Simulation summary

[r²SCAN] (113) Ti2MoFe4Sn surface (P4/mmm): surface energy σ = 2.08 J/m2